DFT results

Within HISS, Co$_2$AlSi (#225) (biaxially strained by +1.6% in the (110) plane) is found to have a theoretical band gap of 0.00 eV.
Pt$_2$Si (diplatinum silicide) (#139) (biaxially strained by +1.2% in the (100) plane) was studied in HSE12, where its theoretical band gap equals 0.00 eV.
Within GW (G0W0@r²SCAN), InAl$_4$PAs$_4$ (#160) (biaxially strained by +3% in the (0001) plane) is found to have a theoretical band gap of 1.57 eV.
Within r2SCAN, W4Rh (I4/m) (on the lattice of W4Ag) is found to have a theoretical band gap of 0.00 eV.
Sn$_3$PtS$_6$Se$_2$ (#156) (uniaxial [11-20] strain of -2.4%) was studied in r²SCAN+D3(BJ), where its theoretical band gap equals 0.49 eV.
Experiment gives Al0.25Ga0.25In0.5P (alloy, F-43m) a band gap of 2.25 eV (disordered alloy, at direct-indirect crossover composition). In$_2$GaAlP$_4$ (#160) was studied in B1WC, where its theoretical band gap equals 1.80 eV.
In experiments on unstrained Ga2O3 (α, corundum, R-3c), the band gap is 5.1 eV. Within PBEsol, alpha-Ga2O3 (R-3c) (-3.6% biaxial strain in the (10-10) plane) is found to have a theoretical band gap of 2.94 eV.
Within HSE06, Lu$_2$BiSbO$_6$ (#146) (biaxially strained by -0.5% in the (0001) plane) is found to have a theoretical band gap of 3.96 eV.
Within HSE06, Sn$_2$Si$_7$Ge (#8) is found to have a theoretical band gap of 0.78 eV.
Within HSE06, Ba$_2$MgInAl$_6$ (#21) is found to have a theoretical band gap of 0.00 eV.
Li3AgCl4 (R3m) was studied in TM, where its theoretical band gap equals 2.76 eV.
Within DD-RSH-CAM+SOC, ZnCd$_3$Te$_4$ (#156) is found to have a theoretical band gap of 1.58 eV.
Within HISS, Zr3TaV4Ge4 (I4mm) is found to have a theoretical band gap of 0.00 eV.
Within HSE06, SrCa$_2$Ga$_4$ (#71) (biaxially strained by +1.2% in the (001) plane) is found to have a theoretical band gap of 0.00 eV.
In4AlN2As3 (R3m) was studied in SCAN+rVV10, where its theoretical band gap equals 0.00 eV.
Within HSE06, Sc$_2$HfCu (#123) (uniaxial [001] strain of -1%) is found to have a theoretical band gap of 0.00 eV.